Calculations on an extra Ru atom in amorphous W2N (relaxed from the largest voids, mean over sites) with PBEsol on r2SCAN geometries (remark: not checked against measurements; a learned potential made the glass; an estimate, as the glass settled further at some sites) yield a solution energy (against bulk Ru) of 0.41 eV.